DFT results

Co substituting for Si at the coincidence interface of B20 CoSi(001) with Ru(0001), most stable site, one antisite atom per 0.96 nm², matched at 5:15 surface cells, rotated by 11.6°, Ru strained by 2.5% and -1.4% | r²SCAN (remark: an idealized interface, with no sites tried inside the Ru; the host has moments that may be an artifact; the interface was relaxed in a higher electronic state) | distance from the Co antisite atom to the nearest other Co atom: 2.26 Å | shortest Co-Si interatomic distance around the antisite: 2.36 Å | shortest Co-Ru interatomic distance around the antisite: 2.77 Å | Bader charge on the Co antisite atom: 0.11 e | m_Hirshfeld(Co antisite): 1.69 μ_B | volume of the Voronoi polyhedron around the Co antisite atom: 11.6 Å³